DFT results

Compound, System, Theory, Remark, O 1s BE shift (initial state only) vs. mean O BE of the defect-free film [eV]
low-density a-InGaZnO4 model with ρ = 5.24 g·cm⁻³, "O atom (neighbours Ga at 1.85 Å (which has 4 O), Zn at 1.98 Å (4 O), In at 2.17 Å (6 O)), defect-free, quenched sample 8", r2SCAN, not checked against measurements; a learned potential made the glass, -0.46